Calculated properties

Q: What does PBE0-D3(BJ) give for the gas-phase reaction Mo(CO)5(CNMe) → Mo(CO)5 + CNMe (CNMe: methyl isocyanide)?
A: The Mo-C distance to the leaving ligand in the reactant is 2.111 Å, the total Wiberg-Mayer bond order to the leaving ligand is 0.64, the relaxed force constant of the bond that breaks is 174 N/m, the Bader charge on the leaving ligand in the reactant is -0.06 e and the electronic dissociation energy to unrelaxed fragments is 203 kJ/mol.